optB86b-vdW run on MnFe2Ni (space group R-3m) finished: magnetic moment = 2.18 Bohr magnetons per atom
DFT (LDA) run on Cd1 Si1 Sr2 (space group Amm2, no. 38) finished: formation enthalpy = -0.36 eV atom⁻¹
LDA+SOC run on Co1 Mn1 Ni1 Tl1 (space group F-43m, no. 216) finished: density of electronic states g(E) within roughly 0.2 eV on either side of the Fermi level = 0.612 states/eV per atom, largest local spin magnetic moment μ_spin = 3.317 μB, maximum absolute site-resolved orbital moment m_orb = 0.072 μB
DFT-HSE06 run on N1 Pt1 Ta3 (space group Pm-3m, no. 221), in the unit cell of V3PtN finished: calculated band gap = 0.00 eV
DFT-HSE06 run on In2GeSTe2 (space group P3m1) finished: mean atomic volume = 27.5 Å³ per atom
optB88-vdW run on Al1 Cu1 Os1 (space group P4/nmm, no. 129) (remark: doubtful: it includes the strain energy of another functional's geometry) finished: formation enthalpy = -0.19 eV atom⁻¹
r²SCAN+D3(BJ) run on Nb1 S2 (space group R-3m, no. 166) finished: density of electronic states g(E) within roughly 0.2 eV on either side of the Fermi level = 0.612 states/eV per atom, mean Fermi velocity ⟨vF⟩ = 4.415 10⁵ m/s
MVS run on C6 Cu3 Fe1 N6 (space group P-31m, no. 162) finished: magnetic moment = 0.06 Bohr magnetons per atom